[G0W0+BSE] AgAlCl3Br (P1), on the lattice of AgGaCl3Br: binding energy of the first direct exciton = 1.591 eV, energy of the lowest optically active exciton = 5.044 eV, real part of the complex refractive index at 589 nm with excitonic effects = 1.700